Computed values

| Crystal | Case | Theory | Remark | Result |
|---|---|---|---|---|
| amorphous phase of In-Ga-Zn-O with 5:1:3 cation stoichiometry | O atom (bonded to 2 In and 1 Zn; 2.97 Å from the defect) at interstitial H (charge -1; as a hydroxyl; nearest metals Zn at 2.4 Å, In at 2.6 Å, Zn at 2.6 Å, In at 2.7 Å and Zn at 2.9 Å) | DFT (r2SCAN) | such values missed their lab check; a learned potential made the glass; it may ionize in a larger cell; metals trap two of the electrons, and in HSE06 such forms are almost never as stable as charge +1; includes a lasting rearrangement of the glass | quadrupole coupling C_Q of ¹⁷O 4.86 MHz; field-gradient asymmetry η 0.68 |
| amorphous HfO2 between TiN(001) electrodes with 5.2 more O per nm² | O atom (bonded to 1 Ti at 1.80 Å and 2 Hf at 2.08 to 2.21 Å; bonded to the added Ti; 3.9 Å into the amorphous HfO2 from the electrode's outer plane) at Ti on Hf's site (2.6 Å into the amorphous HfO2 from the electrode's outer plane) in a stack | PBEsol ΔSCF on r²SCAN geometries | atoms' shifts narrowly missed their lab check; one small model of the interface; the stack has a lower, rebuilt form; the shift's zero is unsure by a few tenths of an eV | core-level O 1s binding-energy shift (relative to the mean line 3 to 5.5 Å from the metal in the amorphous HfO2 without the defect) -0.36 eV; initial-state part of the O 1s shift (relative to the mean line 3 to 5.5 Å from the metal in the amorphous HfO2 without the defect) 0.00 eV; final-state (screening) part of the O 1s shift (relative to the mean line 3 to 5.5 Å from the metal in the amorphous HfO2 without the defect) -0.36 eV |